r2SCAN+rVV10//rev-vdW-DF2 predicts that CHC adsorbed on the Ir(111) surface precovered with 3.9 × 10^14 I atoms/cm² (surface cell area 1.03 nm²) (remark: the same calculation in rev-vdW-DF2 missed its lab check on clean surfaces) has a formation energy relative to CH4(g) and H2(g) of 3.27 eV and a change in adsorption energy relative to the clean surface (positive = weaker binding) of 0.66 eV.

RPBE//rev-vdW-DF2 gives Mo(CO)3 adsorbed on Mo(321) (remark: the same calculation in rev-vdW-DF2 missed its lab check) a formation energy ΔEf with respect to solid molybdenum and gaseous CH4, H2O and H2 of 3.76 eV.

optB88-vdW//rev-vdW-DF2 predicts that RhCl adsorbed on the Rh(111) surface precovered with 9.9 × 10^14 O atoms/cm² (surface cell area 1.01 nm²) (remark: the same calculation in rev-vdW-DF2 missed its lab check on clean surfaces; the layer rearranges into a higher form than its reference, and a lower one may exist; the search may have missed a lower arrangement of the layer) has an E_form (ref. Rh(s), HCl(g), H2(g)) of 0.87 eV and a change in adsorption energy relative to the clean surface (positive = weaker binding) of 0.75 eV.

rev-vdW-DF2 predicts that RuCl2(CO)2 adsorbed on the Ru(0001) surface precovered with 4.9 × 10^14 I atoms/cm² (surface cell area 1.02 nm²) (remark: this method missed its lab check on clean surfaces) has a reaction energy of formation from solid ruthenium and the gases CH4, H2O, HCl and H2 of 2.01 eV.

HISS predicts that an O vacancy holding two H in amorphous InGaZnO4 (cooled at 3 K/ps) (mean over sites, Fermi level at the conduction band minimum, against ½O2 and ½H2) (remark: a learned potential made the glass; not checked against measurements) has a formation energy in charge state +2 of 3.87 eV and a formation energy in charge state 0 of 4.09 eV.

optB88-vdW//rev-vdW-DF2 gives atomic N adsorbed on Ni/Si-terminated NiSi(010) (axes b < a < c) (remark: the same calculation in rev-vdW-DF2 missed its lab check) a formation energy relative to NH3(g) and H2(g) of -0.29 eV.

r2SCAN+rVV10//rev-vdW-DF2 predicts that CHCHCH adsorbed on Co/Si-terminated CoSi2(110) (remark: the same calculation in rev-vdW-DF2 missed its lab check) has a formation energy relative to CH4(g) and H2(g) of 2.22 eV.

r2SCAN+rVV10//rev-vdW-DF2 predicts that Al(N(CH3)2)(C2H5) on the Al-terminated Al3Ti(110) surface (remark: the same calculation in rev-vdW-DF2 missed its lab check) has a formation energy ΔEf with respect to solid aluminum and gaseous CH4, NH3 and H2 of 1.53 eV.